Simulation summary

Within transition-state theory with Eckart tunneling on ωB97M-V//ωB97X-D3(BJ), the gas-phase reaction HfI4 + cyclo[OSiH2OSiH2] → Hf(OSiH2OSiH2I)I3 (second reactant: a molecular model of a siloxane ring of two Si; surface modeled: silica) (remark: not checked against measurements; overstated, as the saddle lies below the reactants) is found to have a common logarithm of the limiting high-pressure reaction probability per collision at 100 °C of 0.0, a common logarithm of the limiting high-pressure reaction probability per collision at 200 °C of -0.3, a common logarithm of the limiting high-pressure reaction probability per collision at 300 °C of -0.9 and a common logarithm of the limiting high-pressure reaction probability per collision at 400 °C of -1.4.
The reaction Mo(CO)6 → Mo(CO)5* + CO at a full inhibitor layer of iodoethane (bound by EtI + H* → C2H5* + HI; 4.5 per nm²) on a-Al<sub>2</sub>O<sub>3</sub> slab with 7.2 surface OH per nm² (1.11 nm² supercell, gas pressure 10 Pa) was studied in transition-state theory on rev-vdW-DF2//r2SCAN+rVV10 (remark: not checked against measurements; no saddle was found; one patch of a glass that a learned potential made; the products lie above the transition state; the slab has a lower form; with estimated vibrations), where its log10 γ (γ = reaction probability per collision) at 250 °C equals -21.6.
Within transition-state theory on optB88-vdW//r2SCAN+rVV10, the reaction [C2H3O2]* + Ru(PhEt)(Et-chd) → [C2H3O2]Ru(PhEt)* + Et-chd (Ru(PhEt)(Et-chd) = (1-ethyl-1,4-cyclohexadiene)(ethylbenzene)ruthenium) at a full inhibitor layer of acetic acid (bound by AcOH + NH2* → C2H3O2* + NH3; 4.3 per nm²) on amorphous Si<sub>3</sub>N<sub>4</sub> with 4.3×10¹⁴ cm⁻² NH<sub>2</sub> and 4.3×10¹⁴ cm⁻² NH (1.16 nm² supercell, gas pressure 10 Pa) (remark: not checked against measurements; from a constrained structure, not a true saddle; its edge-sharing tetrahedra may be unusually reactive; one patch of a glass that a learned potential made; the products lie above the transition state; the slab has a lower form; with estimated vibrations) is found to have a log10 γ (γ = reaction probability per collision) at 250 °C of -16.7.
Within transition-state theory with Eckart tunneling on ωB97M-V//ωB97X-D3(BJ), the ligand redistribution BBr<sub>3</sub>(g) + Si<sub>2</sub>H<sub>6</sub>(g) → BHBr<sub>2</sub>(g) + SiH<sub>3</sub>SiH<sub>2</sub>Br(g) (remark: not checked against measurements) is found to have a common logarithm of the limiting high-pressure reaction probability per collision at 100 °C of -15.6, a common logarithm of the limiting high-pressure reaction probability per collision at 200 °C of -13.4, a common logarithm of the limiting high-pressure reaction probability per collision at 300 °C of -11.9 and a common logarithm of the limiting high-pressure reaction probability per collision at 400 °C of -10.9.
The reaction [C3H7O]* + Ru(EtCp)2 → EtCp* + [C3H7O]Ru(EtCp) (Ru(EtCp)2 = bis(ethylcyclopentadienyl)ruthenium) at a full inhibitor layer of isopropanol (bound by iPrOH → C3H7O* + ½ H2; 5.0 per nm²) on bare TiN(100) (1.78 nm² cell, gas at 10 Pa) was studied in transition-state theory on rev-vdW-DF2//r2SCAN+rVV10 (remark: not checked against measurements; from a constrained structure, not a true saddle; with estimated vibrations), where its log10 γ (γ = reaction probability per collision) at 250 °C equals -86.7.
the gas-phase reaction Hf(CH3)2Cp2 + HOSiH2OSiH2OH → Hf(OSiH2OSiH2OH)(CH3)Cp2 + CH4 (second reactant: a molecular model of a pair of neighbouring silanols; surface modeled: silica) was studied in transition-state theory with Eckart tunneling on ωB97M-V//ωB97X-D3(BJ) (remark: not checked against measurements; a proton relay through the neighboring OH wasn't searched, and can be far lower), where its common logarithm of the limiting high-pressure reaction probability per collision at 100 °C equals -8.7, its common logarithm of the limiting high-pressure reaction probability per collision at 200 °C equals -8.7, its common logarithm of the limiting high-pressure reaction probability per collision at 300 °C equals -8.6 and its common logarithm of the limiting high-pressure reaction probability per collision at 400 °C equals -8.6.
Within transition-state theory with Eckart tunneling on ωB97M-V//ωB97X-D3(BJ), the gas-phase reaction HfCp2Cl2 + Si(OH)2(OSiH3)2 → Hf(OSi(OH)(OSiH3)2)CpCl2 + CpH (second reactant: a molecular model of a geminal silanol; surface modeled: silica) (remark: not checked against measurements) is found to have a common logarithm of the limiting high-pressure reaction probability per collision at 100 °C of -13.4, a common logarithm of the limiting high-pressure reaction probability per collision at 200 °C of -12.4, a common logarithm of the limiting high-pressure reaction probability per collision at 300 °C of -11.7 and a common logarithm of the limiting high-pressure reaction probability per collision at 400 °C of -11.1.
Within transition-state theory with Eckart tunneling on ωB97M-V//ωB97X-D3(BJ), the gas-phase abstraction MoH2Cp2 + O → MoHCp2 + OH (remark: not checked against measurements; in ωB97M-V at 300 °C it's limited by collisions, so only an upper bound; overstated, as the saddle lies below the reactants; the pair may be trapped as a complex) is found to have a common logarithm of the limiting high-pressure reaction probability per collision at 100 °C of 0.0, a common logarithm of the limiting high-pressure reaction probability per collision at 200 °C of 0.0, a common logarithm of the limiting high-pressure reaction probability per collision at 300 °C of 0.0 and a common logarithm of the limiting high-pressure reaction probability per collision at 400 °C of 0.0.
the gas-phase reaction HfI4 + Si(NH2)4 → Hf(NHSi(NH2)3)I3 + HI (second reactant: a molecular model of an amino group; surface modeled: silicon nitride) was studied in transition-state theory with Eckart tunneling on ωB97M-V//ωB97X-D3(BJ) (remark: not checked against measurements; the pair has a much lower bound form, so the molecule may stay on the site instead; another of the model's groups binds in the highest saddle, which may lie too low; overstated, as the saddle lies below the reactants; the pair may be trapped as a complex), where its common logarithm of the limiting high-pressure reaction probability per collision at 100 °C equals -2.6, its common logarithm of the limiting high-pressure reaction probability per collision at 200 °C equals -3.3, its common logarithm of the limiting high-pressure reaction probability per collision at 300 °C equals -3.7 and its common logarithm of the limiting high-pressure reaction probability per collision at 400 °C equals -3.9.
the gas-phase reaction HfCpCl3 + Si(NH2)4 → Hf(NH2)CpCl2 + SiCl(NH2)3 (second reactant: a molecular model of an amino group; surface modeled: silicon nitride) was studied in transition-state theory with Eckart tunneling on ωB97M-V//ωB97X-D3(BJ) (remark: not checked against measurements; the pair has a much lower bound form, so the molecule may stay on the site instead; another of the model's groups binds in the highest saddle, which may lie too low; overstated, as the saddle lies below the reactants), where its common logarithm of the limiting high-pressure reaction probability per collision at 100 °C equals -5.2, its common logarithm of the limiting high-pressure reaction probability per collision at 200 °C equals -5.2, its common logarithm of the limiting high-pressure reaction probability per collision at 300 °C equals -5.7 and its common logarithm of the limiting high-pressure reaction probability per collision at 400 °C equals -6.0.
Within transition-state theory with Eckart tunneling on ωB97M-V//ωB97X-D3(BJ), the gas-phase abstraction Ru(dmbd)(CO)3 + OH → Ru(CH3C(CH2)C(CH2)CH2)(CO)3 + H2O (dmbd: 2,3-dimethylbutadiene) (remark: not checked against measurements) is found to have a common logarithm of the limiting high-pressure reaction probability per collision at 100 °C of -3.8, a common logarithm of the limiting high-pressure reaction probability per collision at 200 °C of -3.8, a common logarithm of the limiting high-pressure reaction probability per collision at 300 °C of -3.8 and a common logarithm of the limiting high-pressure reaction probability per collision at 400 °C of -3.8.
Within transition-state theory on r2SCAN+rVV10, the reaction [CH3S]* + MoCl5 → Cl* + [CH3S]MoCl4 at a full inhibitor layer of methanethiol (bound by MeSH → CH3S* + ½ H2; 8.1 per nm²), less one molecule per cell, on bare W(110) (1.48 nm² cell, gas at 10 Pa) (remark: not checked against measurements; each molecule is taken to wait as the bound ion; from a constrained structure, not a true saddle; the products lie above the transition state; the reference layer relaxed to a lower form; with estimated vibrations) is found to have a log10 γ (γ = reaction probability per collision) at 400 °C of 0.0.
Within transition-state theory with Eckart tunneling on ωB97M-V//ωB97X-D3(BJ), the gas-phase reaction Al(CH3CH(CH3)O)(CH3)2 + cyclo[CH2SiH2CH2SiH2] → Al(CH2SiH2CH2SiH2CH3)(CH3CH(CH3)O)(CH3) (second reactant: a molecular model of a carbosilane ring of two Si; surface modeled: a low-k organosilicate) (remark: not checked against measurements; another of the model's groups binds in the highest saddle, which may lie too low) is found to have a common logarithm of the limiting high-pressure reaction probability per collision at 100 °C of -20.7, a common logarithm of the limiting high-pressure reaction probability per collision at 200 °C of -17.8, a common logarithm of the limiting high-pressure reaction probability per collision at 300 °C of -16.0 and a common logarithm of the limiting high-pressure reaction probability per collision at 400 °C of -14.6.
the gas-phase reaction HfCp2Cl2 + cyclo[OSiH2OSiH2] → Hf(OSiH2OSiH2Cl)Cp2Cl (second reactant: a molecular model of a siloxane ring of two Si; surface modeled: silica) was studied in transition-state theory with Eckart tunneling on ωB97M-V//ωB97X-D3(BJ) (remark: not checked against measurements; overstated, as the saddle lies below the reactants), where its common logarithm of the limiting high-pressure reaction probability per collision at 100 °C equals -3.3, its common logarithm of the limiting high-pressure reaction probability per collision at 200 °C equals -3.9, its common logarithm of the limiting high-pressure reaction probability per collision at 300 °C equals -4.3 and its common logarithm of the limiting high-pressure reaction probability per collision at 400 °C equals -4.5.
The reaction [C6H5N]H* + ZnEt2 → [C6H5N]ZnEt* + C2H6 (ZnEt2 = diethylzinc) at a full inhibitor layer of aniline (bound by aniline → C6H6N* + ½ H2; 2.6 per nm²) on clean molybdenum (110) surface (1.54 nm² supercell, gas pressure 10 Pa) was studied in transition-state theory on optB88-vdW//r2SCAN+rVV10 (remark: not checked against measurements; with estimated vibrations), where its log10 γ (γ = reaction probability per collision) at 250 °C equals -12.0.
Within transition-state theory with Eckart tunneling on ωB97M-V//ωB97X-D3(BJ), the ligand redistribution SiH<sub>2</sub>I<sub>2</sub>(g) + Al(CH<sub>3</sub>)<sub>3</sub>(g) → SiHI<sub>2</sub>CH<sub>3</sub>(g) + AlH(CH<sub>3</sub>)<sub>2</sub>(g) (remark: not checked against measurements) is found to have a common logarithm of the limiting high-pressure reaction probability per collision at 100 °C of -15.7, a common logarithm of the limiting high-pressure reaction probability per collision at 200 °C of -13.7, a common logarithm of the limiting high-pressure reaction probability per collision at 300 °C of -12.4 and a common logarithm of the limiting high-pressure reaction probability per collision at 400 °C of -11.4.